{"formula": "Mn3Fe(PO4)6", "sg": "R3", "xc": "r2SCAN+U", "avg. Bader charge (Mn) [e]": 2.17, "avg. Bader charge (Fe) [e]": 2.11, "avg. Bader charge (P) [e]": 3.90, "avg. Bader charge (O) [e]": -1.33}
{"formula": "YAuSn", "sg": "P63mc", "xc": "r²SCAN", "avg. Bader charge (Y) [e]": 1.71, "avg. Bader charge (Au) [e]": -1.39, "avg. Bader charge (Sn) [e]": -0.32}
{"formula": "Pd8PtAs2", "sg": "C2/m", "xc": "r²SCAN", "avg. Bader charge (Pd) [e]": -0.03, "avg. Bader charge (Pt) [e]": -0.29, "avg. Bader charge (As) [e]": 0.25}
{"formula": "PdGaSi", "sg": "F-43m", "xc": "r²SCAN", "avg. Bader charge (Pd) [e]": -0.99, "avg. Bader charge (Ga) [e]": 0.62, "avg. Bader charge (Si) [e]": 0.37}
{"formula": "InGeS3", "sg": "C2/m", "xc": "r2SCAN+rVV10", "avg. Bader charge (In) [e]": 1.02, "avg. Bader charge (Ge) [e]": 1.40, "avg. Bader charge (S) [e]": -0.81}
{"formula": "AgZn2Ga8", "sg": "P-1", "xc": "r²SCAN", "avg. Bader charge (Ag) [e]": -0.30, "avg. Bader charge (Zn) [e]": 0.03, "avg. Bader charge (Ga) [e]": 0.03}
{"formula": "PtSnSe", "sg": "P213", "xc": "r²SCAN", "avg. Bader charge (Pt) [e]": -0.59, "avg. Bader charge (Sn) [e]": 1.04, "avg. Bader charge (Se) [e]": -0.44}
{"formula": "Y4CuAl12", "sg": "Im-3m", "xc": "r²SCAN", "avg. Bader charge (Y) [e]": 1.35, "avg. Bader charge (Cu) [e]": -2.03, "avg. Bader charge (Al) [e]": -0.28}
{"formula": "Tl4Ag6S5", "sg": "P31m", "xc": "r2SCAN+rVV10", "avg. Bader charge (Tl) [e]": 0.55, "avg. Bader charge (Ag) [e]": 0.28, "avg. Bader charge (S) [e]": -0.77}
{"formula": "La2Ni3RhGa4", "sg": "P-4m2", "xc": "r²SCAN", "avg. Bader charge (La) [e]": 1.53, "avg. Bader charge (Ni) [e]": -0.63, "avg. Bader charge (Rh) [e]": -0.88, "avg. Bader charge (Ga) [e]": -0.07}
{"formula": "Sr2CuS3", "sg": "Immm", "xc": "r²SCAN", "avg. Bader charge (Sr) [e]": 1.54, "avg. Bader charge (Cu) [e]": 0.60, "avg. Bader charge (S) [e]": -1.22}
{"formula": "C18H28Br2", "sg": "P-1", "xc": "r2SCAN+rVV10", "avg. Bader charge (C) [e]": 0.00, "avg. Bader charge (H) [e]": 0.00, "avg. Bader charge (Br) [e]": -0.09}